DFT results

cubic cobalt monoaluminide (Pm-3m), relaxed [111] tensile loading at a fixed hydrostatic pressure of 4 GPa, with the pressurized crystal as the stress and strain reference | r2SCAN meta-GGA (remark: run without spin, though a magnetic state lies lower at the highest stress) | Co-Al bond length (most elongated bond of this type) under a tensile strain of 0% 2.426 Å | Co-Al bond length (most elongated bond of this type) under a tensile strain of 1% 2.451 Å | Co-Al bond length (most elongated bond of this type) under a tensile strain of 2.5% 2.487 Å | Co-Al bond length (most elongated bond of this type) under a tensile strain of 5% 2.548 Å | Co-Al bond length (most elongated bond of this type) under a tensile strain of 7.5% 2.608 Å | Co-Al bond length (most elongated bond of this type) under a tensile strain of 10% 2.669 Å